Relaxed structures from a DFT study of Ti on Al's site near the interface of amorphous Al2O3 on amorphous InGa3Zn2O8

They can include metastable forms and reference structures, such as a clean host or a free molecule. Learned potentials proposed many of the starting structures, and made any amorphous part.

A periodic cell (Al103Ga60In20O316TiZn40, charge +1), relaxed in HSE06:
540
Lattice="11 11 0 -11 11 0 0 0 25.3497" pbc="T T T"
Ga -2.638 3.938 0.22
O -3.139 9.362 0.218
O 7.863 9.365 0.219
Ga -2.632 14.944 0.223
O 0.268 9.899 0.274
O 0.273 20.905 0.278
In 2.528 3.898 0.403
In 2.525 14.901 0.405
O -5.402 7.195 0.686
O 5.605 7.196 0.695
Zn -3.472 11.302 0.698
Zn 7.53 11.306 0.697
Zn -7.414 11.682 0.675
Zn 3.576 11.685 0.668
Ga -1.424 9.081 0.923
Ga -5.462 16.243 0.941
Ga 5.536 16.242 0.945
Ga -1.421 20.086 0.922
Ga 3.436 7.337 0.976
Ga 3.445 18.339 0.976
O -2.058 5.494 1.136
O 3.682 5.469 1.115
O -2.053 16.498 1.139
O 3.681 16.469 1.117
In -0.028 6.191 1.23
O 1.508 7.716 1.168
O -5.211 14.186 1.197
O 5.786 14.189 1.196
In -0.023 17.193 1.231
O 1.515 18.719 1.171
O -2.022 2.862 1.597
O -2.025 13.863 1.599
O 0.338 0.999 1.738
Zn -0.074 2.885 1.659
O -7.723 10.123 1.746
O 3.272 10.126 1.742
O 0.333 11.993 1.732
O -8.033 13.306 1.672
O 2.963 13.306 1.67
Zn -0.075 13.882 1.655
Zn -9.565 9.689 1.887
Zn 1.43 9.69 1.884
O -2.028 10.538 2.141
O 8.975 10.543 2.139
O -4.725 11.352 2.193
O 6.279 11.358 2.192
O 0.735 4.489 2.341
O -1.127 7.797 2.325
O 0.738 15.485 2.337
O -1.127 18.8 2.322
Ga -4.957 13.097 2.613
Ga 6.042 13.102 2.613
O -7.068 7.819 2.75
O 3.928 7.822 2.743
O -5.015 5.522 2.779
Zn -2.701 6.414 2.761
O -5.015 16.52 2.775
Zn -2.699 17.415 2.765
O -3.756 8.003 3.096
O 7.245 8.005 3.096
Ga -0.718 11.385 3.128
Ga 10.282 11.389 3.131
Zn -2.322 3.674 3.276
Ga -5.39 7.295 3.326
Ga 5.61 7.296 3.309
Zn -2.325 14.67 3.281
Ga -7.151 9.883 3.455
Ga 3.844 9.889 3.451
In -3.717 10.008 3.471
In 7.284 10.011 3.467
Ga -8.178 13.022 3.455
Ga 2.821 13.025 3.454
O 0.367 9.841 3.589
O 0.368 20.844 3.589
O 0.949 6.739 3.895
O -3.727 13.441 3.944
O -6.351 13.546 3.855
O 7.274 13.451 3.942
O 4.648 13.55 3.853
Zn -6.226 15.58 3.896
Zn 4.77 15.587 3.903
O 0.942 17.737 3.886
Ga -0.295 8.084 3.962
Ga -0.297 19.086 3.957
Ga 1.258 4.832 4.074
O -8.131 11.362 4.141
O 2.862 11.365 4.138
Ga 1.254 15.828 4.072
O -1.002 1.839 4.284
O -2.308 5.242 4.302
Zn 2.807 7.142 4.284
O -1.003 12.83 4.284
O -2.314 16.239 4.304
Zn 2.796 18.14 4.284
O -5.584 9.748 4.387
O 5.414 9.759 4.38
O 1.755 2.961 4.573
O 1.753 13.963 4.572
O 3.102 5.213 4.661
O 3.096 16.216 4.66
O -8.047 8.917 5.012
O 2.951 8.922 5.01
O -2.389 10.668 4.959
O 8.615 10.677 4.95
O 5.129 7.22 5.136
Zn -9.405 10.335 5.108
Zn 1.591 10.338 5.111
O -5.861 7.211 5.152
Ga -2.699 12.513 5.215
Ga 8.301 12.521 5.212
O -0.964 8.023 5.643
Ga -5.521 13.456 5.557
Ga 5.476 13.462 5.556
O -5.099 15.262 5.614
O 5.901 15.267 5.618
O -0.971 19.03 5.634
O 0.525 4.705 5.819
O 0.515 15.703 5.814
Zn -0.301 2.918 5.856
Zn -0.304 13.912 5.858
Ga -6.393 8.84 5.959
Ga 4.609 8.853 5.951
O -4.362 12.159 6.123
O 6.638 12.166 6.118
In -3.195 4.98 6.199
In -3.197 15.975 6.205
Zn 4.808 5.859 6.403
Zn 4.8 16.859 6.426
O -2.248 2.858 6.504
In 2.444 3.868 6.502
O -2.251 13.853 6.5
In 2.432 14.871 6.509
Zn -0.253 6.337 6.592
Zn -0.263 17.338 6.583
In -1.888 9.572 6.709
In 9.108 9.578 6.699
O 0.585 10.295 6.705
O -6.955 13.445 6.735
O 4.042 13.452 6.73
O 0.587 21.306 6.702
O -6.46 10.427 6.985
O 4.538 10.44 6.978
O -3.904 9.17 7.247
O 7.093 9.18 7.231
Ga -4.693 10.813 7.377
Ga 6.305 10.822 7.374
O 0.952 13.48 7.446
O 0.958 2.486 7.452
O -1.815 5.713 7.47
O 1.31 7.06 7.523
O -1.823 16.726 7.47
O 1.308 18.071 7.481
O 3.628 5.085 7.731
O -4.692 5.995 7.666
Zn -9.486 11.617 7.746
O 3.608 16.092 7.737
O -4.697 17.011 7.651
O -6.779 8.03 7.774
O 4.224 8.047 7.764
Ga 0.854 8.761 7.796
Zn 1.5 11.613 7.755
Ga 0.85 19.764 7.783
O -2.146 11.26 8.093
O 8.856 11.268 8.086
Ga -6.561 12.919 8.444
Ga 4.437 12.925 8.437
O -0.889 8.864 8.49
In -2.964 13.214 8.486
In 8.039 13.222 8.485
O -0.893 19.868 8.479
Zn 2.903 6.718 8.68
Ga -7.133 9.764 8.653
Ga 3.866 9.784 8.652
O -4.884 12.158 8.702
O 6.12 12.17 8.695
Zn 2.851 17.694 8.697
In -4.828 7.815 8.779
In 6.179 7.824 8.764
O -8.951 9.501 8.918
O 2.049 9.511 8.922
O -7.854 11.728 8.87
O 3.147 11.734 8.869
Ga -5.566 15.829 8.936
Ga 5.45 15.827 8.961
O -3.873 3.985 9.102
O -3.892 14.985 9.056
Ga 0.365 2.729 9.214
Zn -2.24 5.151 9.242
Ga 0.361 13.738 9.214
Zn -2.227 16.12 9.236
O -1.356 14.216 9.542
O -1.346 3.22 9.569
O -5.528 9.688 9.636
O 5.479 9.698 9.618
O 4.48 14.298 9.648
O 0.256 0.869 9.704
O 0.255 11.874 9.702
O -6.529 14.291 9.658
Ga -1.408 10.948 9.796
Ga 9.595 10.936 9.782
O 1.587 3.935 9.895
Ga -1.506 7.926 9.934
O 1.592 14.945 9.859
Ga -1.509 18.902 9.911
O -6.126 6.293 9.979
O 4.847 6.293 9.955
O -3.213 7.292 9.966
O -3.228 18.31 9.971
Zn -9.061 11.029 10.341
O -0.925 6.253 10.381
Zn 1.934 11.05 10.351
O -0.942 17.232 10.368
Zn -4.705 11.242 10.561
Zn 6.291 11.241 10.555
O -2.785 12.015 10.573
O 8.22 12.007 10.572
O 2.103 17.888 10.637
O 2.167 6.939 10.669
Ga 3.076 14.344 10.829
Ga 3.081 3.322 10.851
O -1.224 9.484 11.005
O -1.218 20.471 10.985
In 0.772 5.461 11.143
In 0.712 16.383 11.201
O -8.028 9.782 11.345
O 2.996 9.816 11.341
O -8.563 12.717 11.521
O 2.447 12.744 11.518
In -1.876 2.609 11.665
Ga 4.399 6.379 11.748
In -1.844 13.591 11.69
Zn -3.189 17.299 11.737
Zn -3.173 6.333 11.751
Ga 4.435 17.356 11.774
Ga 2.21 8.32 11.937
Ga 2.191 19.257 11.893
O 3.568 15.653 12.045
O -0.058 3.653 12.092
O -2.822 4.461 12.15
O 3.537 4.661 12.055
O -5.669 12.002 12.085
O 5.332 12.018 12.066
O -0.025 14.532 12.079
O -2.815 15.445 12.145
O -4.93 6.909 12.435
O 6.049 6.905 12.409
Zn 3.682 11.17 12.531
Zn -7.27 11.069 12.552
O -0.679 1.143 12.819
Ga 1.128 1.412 12.823
O -0.7 12.04 12.828
Ga 1.074 12.524 12.801
Ga -1.155 20.065 12.824
Ga -1.156 9.129 12.865
O 3.5 7.481 13.003
O -2.504 7.856 12.977
O 0.633 8.366 13.018
O 3.491 18.461 12.987
O -2.519 18.83 12.962
O 0.619 19.304 12.98
O 0.688 5.733 13.292
O 0.681 16.628 13.299
Ga -4.791 12.832 13.432
Ga 6.187 12.839 13.422
Ga 6.727 8.236 13.534
O 1.989 11.054 13.524
Ga -4.262 8.237 13.57
O -8.983 10.986 13.556
O -2.953 13.091 13.627
O 8.033 13.11 13.613
O -4.986 14.643 13.705
O 5.97 14.647 13.691
Al -3.249 4.109 13.819
O -4.45 10.028 13.817
O 6.575 10.031 13.792
Zn -6.835 15.145 13.771
Al -3.16 15.084 13.838
Al 0.152 15.05 13.846
Zn 4.09 15.124 13.786
Ti 0.146 4.088 13.867
O 1.446 2.753 14
O 1.377 13.784 14.045
Al 0.737 7.144 14.331
Al 0.725 18.049 14.269
O 9.725 10.036 14.388
O -1.289 10.019 14.469
O -1.531 4.053 14.629
Ga -1.546 11.941 14.593
Ga 9.433 11.945 14.558
O -1.46 15.02 14.6
O -3.519 5.616 14.801
Al -7.247 7.497 14.826
Al 3.787 7.523 14.835
O -3.485 16.606 14.799
O 4.235 5.714 15.024
O 4.204 16.703 15.025
O -5.225 7.611 15.12
O 5.799 7.618 15.106
O -7.587 9.283 15.132
O 3.429 9.318 15.11
O -5.464 12.352 15.142
O 5.536 12.353 15.134
Al -8.941 10.454 15.214
Al 2.055 10.476 15.158
O 2.135 6.839 15.29
Al 6.494 10.832 15.327
O 2.103 17.817 15.286
O -0.658 18.288 15.298
O -0.662 7.274 15.357
Al -4.511 10.831 15.356
O 3.344 3.438 15.521
O 3.317 14.43 15.526
Al -5.091 16.8 15.64
Al -5.131 5.798 15.65
Al -2.208 17.496 15.738
O -0.446 1.969 15.807
Al 1.567 2.548 15.821
O 0.923 4.332 15.77
Al -2.238 6.496 15.756
Al 1.506 13.513 15.823
Al 2.612 5.164 15.86
O -2.918 11.376 15.929
O 8.093 11.373 15.911
O -0.429 12.91 15.883
O 0.845 15.296 15.872
Al 2.542 16.134 15.87
Al -1.021 20.002 15.878
Al -1.029 8.999 15.979
O 0.726 9.632 16.027
O -2.715 8.215 16.11
O -8.678 11.974 16.055
O 2.331 11.958 16.058
O -2.682 19.232 16.102
O 0.68 20.67 16.057
Al -6.152 13.701 16.183
Al 4.819 13.695 16.18
Al -1.243 3.515 16.432
Al -1.13 14.572 16.384
O 5.79 9.798 16.537
O -5.134 15.138 16.499
O 5.842 15.131 16.493
O -5.23 9.793 16.557
Al -4.381 8.208 16.77
Al 6.651 8.221 16.759
Al -6.888 9.33 16.785
Al 4.124 9.358 16.762
O -1.978 5.163 16.935
O -1.941 16.19 16.936
O 4.111 7.643 17.02
O -2.831 13.879 16.966
O 8.111 13.856 16.989
O -6.881 7.62 17.05
O -4.253 6.364 17.193
O -4.234 17.385 17.179
Al -3.654 4.43 17.391
Al -3.605 15.427 17.37
Al -2.953 12.218 17.49
Al 8.032 12.184 17.495
O 2.653 5.311 17.607
O -8.078 10.201 17.614
O 2.954 10.198 17.644
O 2.646 16.295 17.613
O 4.399 12.939 17.674
O -6.609 12.951 17.672
O 1.627 2.61 17.755
Al 1.21 9.626 17.764
O 1.635 13.576 17.772
Al 1.173 20.624 17.8
Al -8.235 12.03 17.921
Al 2.768 12.029 17.919
O -0.731 9.126 18.082
O -0.606 3.47 18.182
Al 2.94 6.984 18.155
O 1.478 7.96 18.235
O -0.577 14.487 18.199
Al 2.931 17.961 18.163
O 1.488 18.959 18.241
O -0.695 20.132 18.179
O -4.375 11.619 18.345
Al 1.306 4.354 18.379
O 6.619 11.597 18.352
Al 1.275 15.34 18.359
Al 0.021 1.822 18.549
O -4.073 8.524 18.495
O 6.94 8.534 18.489
O -1.536 11.834 18.474
O 9.466 11.829 18.467
Al 0.022 12.816 18.527
O 0.207 5.726 18.578
O -10.002 11.248 18.582
O 0.985 11.217 18.573
O 0.219 16.743 18.61
Al -3.654 17.832 18.95
Al -1.449 5.064 18.961
Al -3.661 6.83 18.96
Al -0.157 7.436 18.954
Al -1.437 16.072 18.963
Al -0.158 18.45 18.978
O -3.401 4.786 19.103
O -1.911 6.866 19.075
O -3.396 15.789 19.09
O -1.91 17.87 19.091
Al -5.771 12.55 19.218
Al 5.223 12.543 19.224
Al -1.438 10.27 19.33
Al -4.538 10.05 19.423
Al 6.466 10.044 19.432
Al 9.562 10.274 19.363
O -6.22 9.364 19.608
O 4.793 9.357 19.625
O -7.519 11.936 19.667
O 3.48 11.934 19.672
O 3.55 6.798 19.776
O 3.55 17.789 19.784
O 1.985 4.263 20.086
O -4.955 6.435 20.107
O 6.048 6.437 20.096
O -4.944 13.907 20.139
O 6.055 13.902 20.138
O 1.975 15.251 20.08
O 0.58 1.929 20.248
O -2.927 10.116 20.212
O 8.069 10.12 20.232
O 0.574 12.905 20.239
Al -9.911 11.178 20.484
Al 1.085 11.158 20.467
Al -4.764 15.696 20.532
Al 6.221 15.692 20.544
Al -6.015 7.842 20.608
Al 4.996 7.839 20.619
O 2.189 9.743 20.588
O -8.82 9.754 20.586
O -5.205 11.458 20.628
O 5.793 11.456 20.636
O -1.119 4.703 20.679
O 0.281 7.489 20.671
Al -7.137 10.467 20.674
Al 3.866 10.466 20.676
O -1.124 15.707 20.684
O 0.275 18.505 20.695
Al 3.043 5.511 20.843
O -0.456 10.323 20.757
Al 3.031 16.495 20.838
O -0.463 21.37 20.788
Al 1.395 14.034 21.249
Al 1.407 3.046 21.263
O 4.462 4.6 21.396
O 4.454 15.588 21.396
Al 0.138 5.831 21.545
Al 1.816 8.158 21.531
O 6.352 8.636 21.536
O -4.657 8.651 21.515
Al -4.333 12.808 21.486
Al 6.664 12.807 21.489
Al 0.137 16.831 21.544
Al 1.812 19.162 21.536
O 1.893 6.265 21.936
O -7.318 8.228 21.866
O 3.687 8.211 21.871
Al -3.29 9.598 21.871
Al 7.712 9.595 21.89
O 1.894 17.262 21.936
O -3.73 4.879 22.037
O -2.659 13.355 21.971
O 8.339 13.355 21.973
O -3.727 15.882 22.034
Al -2.045 4.22 22.146
Al -2.043 15.217 22.146
O -9.896 11.432 22.274
O 1.093 11.41 22.261
O 2.768 13.445 22.257
O -8.22 13.458 22.262
O 0.51 4.001 22.4
O 0.506 14.989 22.396
O -7.001 10.94 22.478
O 3.995 10.932 22.481
Al -0.284 10.186 22.579
Al -0.279 21.201 22.597
O -1.814 9.066 22.703
Al -6.769 14.387 22.664
Al 4.217 14.375 22.662
O -1.807 20.07 22.715
O -1.136 6.04 22.765
O -3.802 11.119 22.831
O 7.197 11.118 22.843
O -5.288 13.444 22.847
O 5.706 13.442 22.848
O -1.128 17.037 22.776
O 0.9 8.835 23.029
Al -8.425 11.832 23.049
Al 2.561 11.819 23.039
O 0.909 19.851 23.037
Al -4.352 5.777 23.438
O -5.914 6.419 23.389
O 5.089 6.414 23.406
Al -4.345 16.778 23.439
Al -1.674 7.485 23.538
Al -6.712 7.931 23.468
Al 4.29 7.927 23.475
Al -5.534 10.825 23.505
Al 5.462 10.824 23.511
Al -2.467 12.38 23.464
Al 8.532 12.381 23.467
Al -1.667 18.485 23.541
O -1.678 3.769 23.939
O -0.971 11.482 23.863
O 10.031 11.491 23.872
O -1.68 14.766 23.94
O -3.348 7.126 24.013
O -3.342 18.127 24.017
Al 0.086 3.973 24.071
O -5.524 9.156 24.103
O 5.474 9.155 24.111
Al 0.086 14.971 24.067
O -6.884 14.486 24.42
O 4.109 14.483 24.418
O -8.034 8.04 24.629
O 2.962 8.038 24.628
O -8.849 11.558 24.697
O 2.142 11.55 24.689
O -4.309 4.6 24.827
Al 1.124 8.399 24.774
Al -5.232 13.587 24.771
Al 5.761 13.589 24.771
O -4.303 15.6 24.829
Al 1.131 19.404 24.778
O -5.829 11.859 24.901
O 5.169 11.861 24.905
O -3.419 12.906 24.866
O 7.579 12.914 24.867
O 0.969 5.155 25.011
O -0.662 7.711 24.979
Al -4.352 8.2 25.041
Al 6.652 8.2 25.045
O 0.968 16.153 25.01
O -0.655 18.715 24.982
O 0.565 2.601 25.069
O 0.559 13.597 25.066
Al 0.442 0.76 25.226
Al 0.435 11.755 25.217
